formula & system & method & remark & adsorption energy for molecular (undissociated) adsorption, negative if favorable [eV] \\
\hline
dried a-SiO2 with strained, exposed Si sites and 1.4 free OH/nm² & BCl3 adsorbed, 1.45 nm² cell & optB88-vdW//r2SCAN+rVV10 & not checked against measurements; one patch of a glass that a learned potential made; the slab has a lower form & -0.60 \\
a-Si3N4 with 4.3 NH2/nm² and 4.3 NH/nm² & methoxo(methyl)bis(methylcyclopentadienyl)hafnium adsorbed on a full inhibitor layer of acetylacetone (enol) (bound by Hacac + NH2* → C5H7O2* + NH3; 3.4 per nm²), 1.16 nm² cell & ωB97M-V//r2SCAN+rVV10 & not checked against measurements; one patch of a glass that a learned potential made; the slab has a lower form & -0.92 \\